Simulation summary

BaAuAl2Ge [I4mm], Sb substituting for Ge, 1 in 5 by HSE06 hybrid DFT -> substitution energy -0.24 eV
hexagonal Mn$_3$Ru$_3$ZnP$_4$ [P$\bar{6}$m2], boron at the phosphorus position (9-fold site), 1 in 12 by r²SCAN+rVV10 -> substitution energy 0.71 eV
CaAl2Te4 [Cccm], Bi substituting for Te (site 2 of 2), 1 in 16 by r2SCAN meta-GGA -> substitution energy 2.13 eV
rhombohedral Sc$_4$Pt$_2$NiZn [R$\bar{3}$m], zirconium at the scandium position (14-fold site), 1 in 16 by HSE06 hybrid DFT -> substitution energy 0.56 eV